{"compound": "Ga6FeLa", "space_group": "P4/mmm", "method": "r²SCAN", "mean Bader basin volume V_Bader of La [Å³]": 22.9, "mean Bader basin volume V_Bader of Fe [Å³]": 14.3, "mean Bader basin volume V_Bader of Ga [Å³]": 18.5}
{"compound": "C6H7BrClN", "space_group": "Pca21", "method": "r²SCAN+rVV10", "mean Bader basin volume V_Bader of C [Å³]": 10.6, "mean Bader basin volume V_Bader of H [Å³]": 4.8, "mean Bader basin volume V_Bader of N [Å³]": 13.5, "mean Bader basin volume V_Bader of Br [Å³]": 41.0, "mean Bader basin volume V_Bader of Cl [Å³]": 29.2}
{"compound": "Sc2Rh5CuB2", "space_group": "P4/mbm", "method": "r²SCAN", "mean Bader basin volume V_Bader of Sc [Å³]": 9.7, "mean Bader basin volume V_Bader of Rh [Å³]": 16.7, "mean Bader basin volume V_Bader of Cu [Å³]": 11.7, "mean Bader basin volume V_Bader of B [Å³]": 7.4}
{"compound": "RhNi2Sc6", "space_group": "Immm", "method": "r²SCAN", "mean Bader basin volume V_Bader of Sc [Å³]": 13.9, "mean Bader basin volume V_Bader of Ni [Å³]": 23.4, "mean Bader basin volume V_Bader of Rh [Å³]": 35.5}
{"compound": "GaAu3Ba", "space_group": "I4mm", "method": "r²SCAN", "mean Bader basin volume V_Bader of Ba [Å³]": 25.3, "mean Bader basin volume V_Bader of Au [Å³]": 25.8, "mean Bader basin volume V_Bader of Ga [Å³]": 15.2}
{"compound": "Ti4ZrPb5O15", "space_group": "Cmm2", "method": "r²SCAN", "mean Bader basin volume V_Bader of Pb [Å³]": 20.0, "mean Bader basin volume V_Bader of Zr [Å³]": 10.2, "mean Bader basin volume V_Bader of Ti [Å³]": 7.3, "mean Bader basin volume V_Bader of O [Å³]": 13.0}
{"compound": "GaAlSn", "space_group": "F-43m", "method": "r²SCAN", "mean Bader basin volume V_Bader of Ga [Å³]": 23.2, "mean Bader basin volume V_Bader of Al [Å³]": 13.8, "mean Bader basin volume V_Bader of Sn [Å³]": 32.4}
{"compound": "Ga2Pd5Ni", "space_group": "Pbam", "method": "r²SCAN", "mean Bader basin volume V_Bader of Ni [Å³]": 10.9, "mean Bader basin volume V_Bader of Pd [Å³]": 15.8, "mean Bader basin volume V_Bader of Ga [Å³]": 11.6}
{"compound": "K3MoO7P", "space_group": "C2/m", "method": "r²SCAN", "mean Bader basin volume V_Bader of K [Å³]": 19.1, "mean Bader basin volume V_Bader of Mo [Å³]": 9.3, "mean Bader basin volume V_Bader of P [Å³]": 2.9, "mean Bader basin volume V_Bader of O [Å³]": 16.4}
{"compound": "Ag3SrBa", "space_group": "Cmcm", "method": "r²SCAN", "mean Bader basin volume V_Bader of Ba [Å³]": 29.1, "mean Bader basin volume V_Bader of Sr [Å³]": 23.6, "mean Bader basin volume V_Bader of Ag [Å³]": 33.5}
{"compound": "C12H10N4O3", "space_group": "P-1", "method": "r²SCAN+rVV10", "mean Bader basin volume V_Bader of C [Å³]": 9.5, "mean Bader basin volume V_Bader of H [Å³]": 5.4, "mean Bader basin volume V_Bader of O [Å³]": 17.0, "mean Bader basin volume V_Bader of N [Å³]": 11.9}
{"compound": "K3LiHg2F9", "space_group": "P-3m1", "method": "r²SCAN", "mean Bader basin volume V_Bader of K [Å³]": 20.1, "mean Bader basin volume V_Bader of Li [Å³]": 2.9, "mean Bader basin volume V_Bader of Hg [Å³]": 16.0, "mean Bader basin volume V_Bader of F [Å³]": 15.4}
{"compound": "Au2Ag13", "space_group": "P-1", "method": "r²SCAN", "mean Bader basin volume V_Bader of Ag [Å³]": 16.9, "mean Bader basin volume V_Bader of Au [Å³]": 19.7}
{"compound": "Ba8Fe8O21", "space_group": "P1", "method": "r²SCAN+U", "mean Bader basin volume V_Bader of Ba [Å³]": 22.3, "mean Bader basin volume V_Bader of Fe [Å³]": 8.7, "mean Bader basin volume V_Bader of O [Å³]": 13.5}
{"compound": "TiInNiSe3", "space_group": "P21/m", "method": "r²SCAN", "mean Bader basin volume V_Bader of Ni [Å³]": 12.4, "mean Bader basin volume V_Bader of In [Å³]": 26.3, "mean Bader basin volume V_Bader of Ti [Å³]": 9.9, "mean Bader basin volume V_Bader of Se [Å³]": 27.4}
{"compound": "SrCu11", "space_group": "I41/amd", "method": "r²SCAN", "mean Bader basin volume V_Bader of Sr [Å³]": 17.0, "mean Bader basin volume V_Bader of Cu [Å³]": 13.4}
{"compound": "Al8CoFe2", "space_group": "C2/m", "method": "r²SCAN", "mean Bader basin volume V_Bader of Fe [Å³]": 25.2, "mean Bader basin volume V_Bader of Co [Å³]": 29.9, "mean Bader basin volume V_Bader of Al [Å³]": 9.6}
{"compound": "Al2BaSe4", "space_group": "Cccm", "method": "r²SCAN+rVV10", "mean Bader basin volume V_Bader of Ba [Å³]": 27.9, "mean Bader basin volume V_Bader of Al [Å³]": 6.0, "mean Bader basin volume V_Bader of Se [Å³]": 39.0}
{"compound": "Nb2Ru5SiB2", "space_group": "P4/mbm", "method": "r²SCAN", "mean Bader basin volume V_Bader of Nb [Å³]": 12.4, "mean Bader basin volume V_Bader of Ru [Å³]": 15.0, "mean Bader basin volume V_Bader of Si [Å³]": 10.7, "mean Bader basin volume V_Bader of B [Å³]": 7.2}
{"compound": "In2Cs3P3", "space_group": "P21/m", "method": "r²SCAN+rVV10", "mean Bader basin volume V_Bader of Cs [Å³]": 38.1, "mean Bader basin volume V_Bader of In [Å³]": 20.9, "mean Bader basin volume V_Bader of P [Å³]": 35.9}
{"compound": "Sn2AlGaCa3", "space_group": "Imm2", "method": "r²SCAN", "mean Bader basin volume V_Bader of Ca [Å³]": 16.1, "mean Bader basin volume V_Bader of Ga [Å³]": 31.7, "mean Bader basin volume V_Bader of Al [Å³]": 19.5, "mean Bader basin volume V_Bader of Sn [Å³]": 47.2}
{"compound": "Ni2MnY", "space_group": "R-3m", "method": "r²SCAN", "mean Bader basin volume V_Bader of Y [Å³]": 15.9, "mean Bader basin volume V_Bader of Mn [Å³]": 15.1, "mean Bader basin volume V_Bader of Ni [Å³]": 18.0}
{"compound": "In4CuRh5", "space_group": "P4/mmm", "method": "r²SCAN", "mean Bader basin volume V_Bader of Rh [Å³]": 17.4, "mean Bader basin volume V_Bader of Cu [Å³]": 11.3, "mean Bader basin volume V_Bader of In [Å³]": 14.6}
{"compound": "Ga6Zn12Au", "space_group": "R-3", "method": "r²SCAN", "mean Bader basin volume V_Bader of Au [Å³]": 24.4, "mean Bader basin volume V_Bader of Zn [Å³]": 15.9, "mean Bader basin volume V_Bader of Ga [Å³]": 18.1}